Simulation summary

Task: estimate the PBEsol + non-self-consistent spin-orbit coupling on rescaled r2SCAN geometries result for a suspended (001)-oriented film, 1.14 nm in thickness, of PTa (I4_1md, no. 109) (8 atomic planes, different top and bottom terminations (top: Ta), ordered array of 9 N adatoms per nm² on the upper surface, at 300 K, current flow in the better-conducting in-plane ⟨100⟩ direction) (remark: not checked against measurements; for the clean film: functionals differ widely on its moments).
Answer: G_bal/G_bal,clean along the same crystal direction 0.632

Task: estimate the PBEsol on rescaled r2SCAN geometries result for a suspended (111)-oriented film, 0.87 nm in thickness, of Si2Ti (Fddd, no. 70) (a < b < c setting, 14 atomic layers, Si-terminated on both faces with the cut 0.28 Å above the next Si layer, ordered F adlayer of 4.4 atoms/nm² on the top face, 300 K, current along [1-10]) (remark: not checked against measurements; for the clean film: partly reconstructed from the ideal cut).
Answer: G_bal/G_bal,clean along the same crystal direction 0.775